Computed values

Compound & Space group & Method & Remark & Result \\
\hline
Sc3Ni2PdSn3 & P-62m & r2SCAN meta-GGA & metallic, and in good metals electrons carry most of the heat & bulk over shear modulus 2.04; longitudinal sound speed 5.11 km/s; transverse sound speed 2.78 km/s; mean sound speed 3.10 km/s; Debye temperature 350 K; minimum lattice thermal conductivity 0.85 W/(m K) \\
CsCl-type NdMg & - & r2SCAN meta-GGA & - & bulk modulus 39 GPa \\
AgPb2TeO6 & #146 & r2SCAN meta-GGA & - & electrons per atom (filled shells, Ag 4d) 9.8; band centre from the Fermi level (filled shells, Ag 4d) -1.87 eV; electrons per atom (filled shells, Pb 6s) 1.8; band centre from the Fermi level (filled shells, Pb 6s) -5.93 eV; electrons per atom (filled shells, Pb 6p) 0.9; band centre from the Fermi level (filled shells, Pb 6p) -3.63 eV \\
Ni3AuP8 & #148 & r2SCAN meta-GGA & - & interband ε2 (0.5 eV) 4.0; interband ε2 (0.75 eV) 1.4; interband ε2 (1 eV) 10; interband ε2 (1.25 eV) 18; interband ε2 (1.5 eV) 24; interband ε2 (2 eV) 25 \\
Li3ScPu2Te6 & #12 & r2SCAN+rVV10 shifted to the HSE06 gap & - & calculated onset above band gap 0.48 eV; onset of direct absorption at 10 per μm 2.56 eV; direct absorption at 589 nm 3.9 per μm; efficiency of an ideal solar cell 0.5 μm thick by direct absorption 18.4 % \\
SnSbTe3 & #11 & r2SCAN+rVV10 & - & elastic constant (C11) 57.0 GPa; elastic constant (C12) 28.5 GPa; elastic constant (C13) 23.2 GPa; elastic constant (C22) 56.2 GPa; elastic constant (C23) 25.3 GPa; elastic constant (C33) 42.8 GPa \\
ordered Na1.5Li0.5ZnH4 & #164 & r2SCAN meta-GGA & - & field gradient Vzz (Li) -0.031 ×10²¹ V/m²; field gradient's asymmetry (Li) 0.00; quadrupole coupling size (Li) 0.030 MHz; highest NQR line (Li) 0.015 MHz; field gradient Vzz (Zn) -4.13 ×10²¹ V/m²; field gradient's asymmetry (Zn) 0.00 \\
La3IrGa3Ge2 & #189 & r2SCAN meta-GGA & - & absorption of a small sphere in water (400 to 700 nm) 10 μm²/μm³; absorption of a small sphere in water (700 to 1350 nm) 3.1 μm²/μm³ \\
Rb2LiPdF6 & #139 & r2SCAN meta-GGA & - & Curie Weiss temperature -5.6 K \\
C12H9F3N2Si & #2 & r2SCAN+rVV10 & - & electron density of states mass 5.1 m_e; effective density of conduction states at 300 K 2.9e+20 per cm³; distance to the next conduction band 0.38 eV; hole mass 1.8 m_e; hole density of states mass 3.0 m_e; effective density of valence states at 300 K 1.3e+20 per cm³ \\
Ba3Al2Ge3 & #63 & r2SCAN meta-GGA & - & interband ε2 (0.5 eV) 16; interband ε2 (0.75 eV) 10; interband ε2 (1 eV) 11; interband ε2 (1.25 eV) 15; interband ε2 (1.5 eV) 17; interband ε2 (2 eV) 19 \\
Ra2CuHgO4 & P4/mmm & r2SCAN+U & - & formation energy -1.8 eV per atom \\
ScMg3Pd3 & #160 & r2SCAN meta-GGA & - & elastic constant (C11) 130 GPa; elastic constant (C12) 72.9 GPa; elastic constant (C13) 59.7 GPa; elastic constant (C33) 121 GPa; elastic constant (C44) 22.7 GPa; elastic constant (C14) 6.9 GPa \\
Cr2PdC & R3m & r2SCAN meta-GGA & metallic, and in good metals electrons carry most of the heat & bulk over shear modulus 2.54; longitudinal sound speed 5.54 km/s; transverse sound speed 2.82 km/s; mean sound speed 3.16 km/s; Debye temperature 410 K; minimum lattice thermal conductivity 1.2 W/(m K) \\
Ti3Ni7As4 & C2/m & r2SCAN meta-GGA & - & mean Bader charge (Ti) 1.48 e; mean Bader charge (Ni) -0.19 e; mean Bader charge (As) -0.78 e \\
Sc3Pt2Au & #123 & r2SCAN meta-GGA & - & nearest neighbours (Sc–Pt) 2.84 Å; nearest neighbours (Sc–Au) 2.93 Å \\
Ba2InSbTe5 & #36 & r2SCAN+rVV10 & - & calculated least direct gap 1.20 eV; calculated band gap with spin-orbit coupling 0.85 eV \\
Sc6FeSn2 & P-62m & r2SCAN meta-GGA & - & magnetisation 0.064 T; spin polarisation at Fermi level 18 % \\
La3AgAu3 & #44 & r2SCAN meta-GGA & - & width of hyperbolic range 0.00 eV; mean interband ε2 from 800 to 2500 nm 44 \\
CaPdAu11 & C2/m & r2SCAN meta-GGA & - & quadrupole coupling size (Pd) 73.8 MHz; highest NQR line (Pd) 19.6 MHz \\
Tb2Ni2In & #127 & r2SCAN meta-GGA & 4f levels left out & calculated band gap 0.0 eV \\
MgRh3Zn2 & #123 & r2SCAN meta-GGA & - & unscreened plasma energy of free electrons 6.76 eV; least unscreened plasma energy over polarisations 6.20 eV; lowest plasmon 12.79 eV; plasmonic quality −ε1/ε2 at 633 nm 0.21; sunlight absorbed by an opaque piece 34 %; daylight through a 10 nm film 34 % \\
ordered PtGa0.75Al0.25 & #146 & r2SCAN meta-GGA & - & electrons per atom (filled shells, Al 3p) 2.1; band centre from the Fermi level (filled shells, Al 3p) -4.75 eV \\
SrNiReO6 & C2 & r2SCAN+U & - & calculated band gap 1.3 eV \\